Task: estimate the rigid-ion Morse (force field) result for BaZrSi3O9 (space group P-6c2) (-4.5% biaxial strain in the (0001) plane, other dimensions held).
Answer: energy relative to the unstrained structure 43.37 meV atom⁻¹ and avg. in-plane stress (+ = tension) -11.74 GPa

Task: estimate the SevenNet-l3i5 (machine-learned potential) result for wurtzite CuCl (-1% isotropic strain within the (0001) plane).
Answer: energy relative to the unstrained structure 0.763 meV atom⁻¹ and avg. in-plane stress (+ = tension) -0.613 GPa

Task: estimate the DFT-LDA result for a two-dimensional (2D) nanosheet of CaCl2 (-1.5% in-plane uniaxial strain perpendicular to the shortest lattice vector).
Answer: energy relative to the unstrained structure 0.808 meV atom⁻¹ and uniaxial stress (tension positive) -0.382 N/m

Task: estimate the GGA-PBE result for Zn6WTeN8 (space group Pm) (+1.2% uniaxial strain along [001]).
Answer: energy relative to the unstrained structure 0.997 meV atom⁻¹ and uniaxial stress (+ tensile, − compressive) 2.070 GPa

Task: estimate the PET-MAD-S 1.6 (machine-learned potential) result for V6CN5 (space group P2/m) (-1% biaxial strain in the (001) plane).
Answer: energy relative to the unstrained structure 2.120 meV atom⁻¹ and avg. in-plane stress (+ = tension) -3.988 GPa

Task: estimate the PET-OMAD-S+D3(BJ) (machine-learned potential) result for HfPtSi (space group F-43m) (+2% uniaxial strain along [001]).
Answer: energy relative to the unstrained structure 3.175 meV atom⁻¹ and uniaxial stress (+ tensile, − compressive) 2.795 GPa

Task: estimate the MACE-MPA-0 (machine-learned potential) result for ScAlO3 (space group #161) (+2% isotropic strain within the (0001) plane).
Answer: energy relative to the unstrained structure 11.19 meV atom⁻¹ and avg. in-plane stress (+ = tension) 8.769 GPa

Task: estimate the PET-OMAD-S (machine-learned potential) result for HfRhGe (space group P-62m) (+0.75% biaxial strain in the (0001) plane).
Answer: energy relative to the unstrained structure 1.213 meV atom⁻¹ and avg. in-plane stress (+ = tension) 1.666 GPa